First-principles data

r2SCAN ΔSCF predicts that yttrium at the hafnium position paired with lanthanum at the zirconium position (YHf–LaZr) in ordered Hf0.5Zr0.5O2 (space group Pc, #7) (polar orthorhombic phase, Hf and Zr in alternate (001) planes, charge 0, atom: Y with 7 O at 2.20 to 2.34 Å, part of the defect) (remark: such values missed their lab check, which had only other elements) has a core-level Y 3d binding-energy shift (relative to Y on Hf's site at charge -1) of 0.20 eV, an initial-state part of the Y 3d shift (relative to Y on Hf's site at charge -1) of 0.20 eV and a final-state (screening) part of the Y 3d shift (relative to Y on Hf's site at charge -1) of 0.00 eV.